Task: estimate the r2SCAN result for a neutral Si monovacancy (v$_{Si}$) (site 2 of 3) in C5 Si3 V2 (P3m1, no. 156) (40 atoms/cell).
Answer: density of states within about 0.4 eV of the Fermi level 0.385 states/eV per atom

Task: estimate the PBE result for GaAl5As5P (Cm).
Answer: density of states within about 0.4 eV of the Fermi level 0.271 states/eV per atom and energy of mixing from GaAl5As6 and GaAl5P6 in the C2/m structure 1.900 meV/atom

Q: What does PBE give for Ti3VSi2Ge2 (Pmmm) (under -1.6% of biaxial strain in the (001) plane (on the ordered crystal's own axes))?
A: The density of states within about 0.4 eV of the Fermi level is 0.684 states/eV per atom.

Task: estimate the PBEsol result for a Sb-for-Sn substitution (Sb$_{Sn}$) in Ba2 O6 Ru1 Sn1 (P4/mmm, no. 123) (1 in every 4 substituted).
Answer: density of states within about 0.4 eV of the Fermi level 0.375 states/eV per atom and spin polarisation near the Fermi level -0.41 %

Q: What does PBEsol give for SrCa4La3 (Im-3m)?
A: The density of states within about 0.4 eV of the Fermi level is 1.483 states/eV per atom, the shear modulus (Hill average) is 13.49 GPa, the Young's modulus (Hill average) is 33.74 GPa, the highest zone-centre vibration of the computed cell is 159.9 cm⁻¹ and the energy of mixing from SrCa and CaLa in the Pm-3m structure is 21.54 meV/atom.

Q: What does PBE give for N3 Nb1 Ti2 (Immm, no. 71)?
A: The density of states within about 0.4 eV of the Fermi level is 0.442 states/eV per atom.

Task: estimate the PBE result for Al1 As1 Ga3 N3 (Pm, no. 6).
Answer: density of states within about 0.4 eV of the Fermi level 0.057 states/eV per atom

Task: estimate the PBEsol result for As1 Ni1 (Cm, no. 8).
Answer: density of states within about 0.4 eV of the Fermi level 0.550 states/eV per atom